DFT results

When C20H8N2S4 (P21/c) (at 2 GPa) is calculated with DD-RSH-CAM, the calculated band-gap energy is 3.33 eV.
We ran r²SCAN on Mg2Be3S4Se (Imm2) and found that its hole eff. mass (directional harmonic avg.) is 0.776 m0.
When C14H18Au2Cl4N2 (C2/m, #12) (-0.75% biaxial strain in the (001) plane) is calculated with DD-RSH-CAM, the calculated band-gap energy is 3.88 eV.
When ordered Ge1.5Si1.5N4 (R3, #146) is calculated with LDA, the calculated min. direct gap is 3.272 eV.
When Ag2ZnGeS2Se2 (Fmm2, #42) is calculated with SevenNet-l3i5 (machine-learned potential), the VRH shear modulus G is 14.52 GPa, the VRH Young's modulus is 39.74 GPa, the Poisson's ratio (Voigt–Reuss–Hill average) is 0.369, the polycrystalline longitudinal sound velocity is 3.734 km/s, the aggregate shear-wave velocity VS is 1.703 km/s and the θD from elastic constants is 198.5 K.
We ran r²SCAN on CaAs (P-62m, #189) (+1% uniaxial strain along [0001], other dimensions held) and found that its nearest-neighbor distance averaged over all atoms is 2.779 angstrom, its shortest As–neighbor distance in the first coordination shell is 2.505 angstrom and its distance from arsenic to the furthest atom in its first coordination sphere is 2.565 angstrom.
We ran SCAN on RbPH (P1, #1) and found that its electron effective mass is 0.53 m0.
When Ti2Ta2Ru2Co3Ni3 (R3m, #160) is calculated with PBEsol, the E_form is -0.27 eV atom⁻¹.
We ran PBEsol on PdPt3In4 (Im-3m, #229) (+1.5% uniaxial strain along [110], other dimensions held) and found that its average DOS within approximately ±0.2 eV of the Fermi level is 0.359 states/eV per atom, its strain energy per atom is 2.587 meV per atom and its σ_uniaxial (tensile > 0) is 3.022 GPa.
When VIr7 (P-6m2, #187) is calculated with PBEsol, the calculated band-gap energy is 0.00 eV.
When AlB2-type manganese diboride (+2.25% shear strain between [1-100] and [0001]) is calculated with PBEsol (remark: doubtful: the result may have an error that comes from the set-up or the analysis), the largest on-site spin moment is 2.122 μB. When unstrained MnB2 (P6/mmm) is measured, the ordered moment is 2.6 μB (for Mn, 77 K).
When VTe2 (vanadium ditelluride) (P63mc, #186) (+1.5% biaxial strain in the (0001) plane) is calculated with r²SCAN+rVV10, the average DOS within approximately ±0.2 eV of the Fermi level is 0.734 states/eV per atom, the spin polarisation near the Fermi level is 74.35 % and the largest on-site spin moment is 1.630 μB.